Simulation summary

Q: What does DFT (r2SCAN) give for rhombohedral ordered In0.2Ga0.2Al0.6N (space group R3m) (remark: without LO-TO splitting)?
A: The highest optical phonon frequency at Γ is 858 cm⁻¹.

Q: What does DFT-PBEsol give for MnFe2Al3 (space group Cmmm) (on the lattice of MnFe2Ga3)?
A: The magnetic moment per atom is 0.00 μB per atom.

Task: estimate the DFT (r2SCAN) result for trigonal ordered Al0.25Ga0.75P (space group P3m1) (under +3.6% shear between [0001] and [1-100]) (remark: without LO-TO splitting).
Answer: highest optical phonon frequency at Γ 451 cm⁻¹

Q: What does QSGW give for cubic AlBa2AsO6 (space group Fm-3m)?
A: The calculated minimum vertical band gap is 3.671 eV.